Na4CmO4 (C2/m)
functional: r2SCAN
ΔEf: -2.00 eV atom⁻¹

LiPaSnS4 (Imma)
functional: r2SCAN+rVV10
electron effective mass for density of states calculations: 8.1 m_e
effective density of states in the conduction band at 300 K: 5.7e+20 cm^-3
E_CB2 − E_CB1: 0.08 eV
hole effective mass mh*: 0.95 m_e
valence-band density-of-states effective mass: 4.0 m_e
effective density of states in the valence band at 300 K: 2e+20 cm^-3

Sc2NiIn (P4/mmm)
functional: r2SCAN
CIELAB lightness: 72
CIE 1976 a* coordinate: -2
CIE b*: -2
metric chroma C*ab: 3

LaNi2SnN (Cmcm)
functional: r2SCAN
principal component of the electric field gradient at the lanthanum site: 14.8 ×10²¹ V/m²
η of the EFG at La: 0.34
abs(CQ) for La: 73.6 MHz
frequency of the uppermost La NQR line: 15.6 MHz
principal component of the electric field gradient at the nickel site: 1.47 ×10²¹ V/m²
η of the EFG at Ni: 0.79

TiMnAs (P-62m)
functional: r2SCAN
Ti 3d projected DOS at the Fermi level (states/eV per Ti atom): 0.77
Mn 3d projected DOS at the Fermi level (states/eV per Mn atom): 0.60
As 4s projected DOS at the Fermi level (states/eV per As atom): 0.006
As 4p projected DOS at the Fermi level (states/eV per As atom): 0.058

Ca(H2PO4)2·H2O (P-1)
functional: r2SCAN+rVV10
valence-band density-of-states effective mass: 10 m_e
effective density of states in the valence band at 300 K: 7.9e+20 cm^-3
ΔE(VB1–VB2): 0.00 eV

SrAlON (Pca2_1)
functional: r2SCAN
hole effective mass along the a axis: 1.3 m_e
hole effective mass along the b axis: 2.1 m_e
hole effective mass along c: 6.8 m_e

TaNb3Ga2B2 (P3m1)
functional: r2SCAN
per-atom electron population of the occupied Ga(4p) states: 2.1
EF-referenced center of mass of the occupied Ga 4p partial DOS: -2.55 eV
per-atom electron population of the occupied B(2p) states: 2.4
EF-referenced center of mass of the occupied B 2p partial DOS: -2.99 eV